DFT results

When an unsupported 6-cation-layer (001) slab cleaved from ferroelectric o-ZrO2 (Pca21) (c as the polar axis, (1×2) cell, adsorbates: 2 OH⁻ (positive face) and 2 H⁺ (negative face), defects per 53 Å² cell: 1 Be_Zr and 1 V_O, dopant site: outermost cation layer at the negative polar face) is calculated with r2SCAN+rVV10 (remark: this method missed its lab check; includes a rearrangement of a face with the dopants in the middle), the Be dopant segregation energy referenced to the mid-film position, negative for favorable segregation is -1.348 eV per Be.